Task: estimate the HSE06 result for the (11-20) surface plane of cesium rhodium selenide CsRhSe2 (R3m) (7.8 Å film).
Answer: electron affinity 2.32 eV

Q: What does HSE06 give for the (100) surface of KP (P212121) (12.0 Å film)?
A: The electron affinity is 2.43 eV.

Q: What does PBEsol give for the (100) surface plane of strontium calcium zinc arsenide SrCaZnAs2 (Cmc21) (8.5 Å film)?
A: The electron affinity is 3.17 eV.

Q: What does HSE06 give for a KTlCdSnTe4(010) slab (I222) (12.6 Å film)?
A: The electron affinity is 3.97 eV.